[GGA-PBEsol] vanadium molybdenum boride VMo2B2 [P4/mbm]: E_form = -0.63 eV atom⁻¹
[r²SCAN+SOC] PdNi2Sn4 [C2/m], (001) surface, 10.1 Å film: DOS within ~0.2 eV of E_F = 0.551 states/eV per atom
[HSE12] palladium nickel selenide PdNi5Se8 [I-4m2], neutral antisite Se on the Ni sublattice (4-fold site), 28-atom cell: DOS within ~0.4 eV of E_F = 0.341 states/eV per atom
[HSE] chromium titanium molybdenum nitride CrTi2MoN4 [P3m1]: DOS within ~0.4 eV of E_F = 0.426 states/eV per atom
[GAM] calcium manganese rhenium oxide Ca2Mn3ReO16 [Cm] (remark: doubtful): harmonic average of the effective mass of holes over crystal directions = 4.510 mₑ
[GGA-PBEsol] scandium manganese silicide ScMnSi, film with its surfaces parallel to the (100) planes, about 8 Å thick (on the ordered crystal's own axes), with Cr for the outermost Mn: DOS within ~0.2 eV of E_F = 0.873 states/eV per atom, spin polarisation in the vicinity of the Fermi level = 6.89 %, maximum site-projected spin moment = 2.386 μ_B
[r²SCAN] Ca-Au-Ga-Al compound CaAu2GaAl [P4/nmm], neutral Au-site vacancy (4-fold site), 30-atom cell: mean radial displacement of the defect's first coordination shell (positive outward) = -0.149 angstrom, largest host-atom relaxation distance = 0.158 angstrom
[r²SCAN] hafnium titanium nitride HfTiN2 [R-3m], (11-20) facet, 6.2 Å film: ⟨d_NN⟩ = 2.050 angstrom, slab thickness between the outermost nuclei = 4.566 angstrom, shortest interatomic distance = 1.997 angstrom
[HSE] SrBiF5 [C2/c]: computed minimum direct band gap = 6.011 eV
[GGA-PBEsol] magnesium nickel silicide MgNiSi [I4/mmm], neutral Ni-site vacancy, 30-atom cell, from the pure elements: energy of formation = 1.28 eV
[HSE] Sc2Zn2O5 [R3m], neutral Zn-on-Sc antisite (5-fold site), 36-atom cell, from the pure elements (remark: doubtful: it includes the strain energy of another functional's geometry): energy of formation = 6.99 eV
[PET-MAD-S 1.6+D3(BJ) (machine-learned potential)] In2Ga3As4Sb [I-4m2]: lowest zone-center optical phonon frequency (negative if imaginary) = 34.16 cm⁻¹
[TM] lanthanum tin oxide La5Sn3O [P63/mcm], substitutional C on the O site, 1 in 4 (remark: doubtful: it includes the strain energy of another functional's geometry): energy of substitution = 5.62 eV
[r²SCAN] (311)-oriented L12 MnNi3 surface, 4.2 Å film: vacuum work function = 4.49 eV
[r²SCAN] In2AlP3 [Cm], (010) surface, 6.1 Å film: surface formation energy = 0.89 J/m²
[MACE-MPA-0 (machine-learned potential)] CsKNa2Te2 [P-3m1]: volume per atom = 38.2 Å3/atom